| crystal | space group | system | method | result |
|---|---|---|---|---|
| (100)-oriented CuIrS<sub>2</sub> surface | C2/m | 11.7 Å film | DFT-PBEsol | electron affinity 3.65 eV |
| Ni<sub>2</sub>Zn<sub>2</sub>Ge | - | (10-10)-cut slab, about 14 Å thick (on the ordered crystal's own axes), with Pt for the outermost Ni | DFT-HSE06 | computed E<sub>gap</sub> 0.00 eV |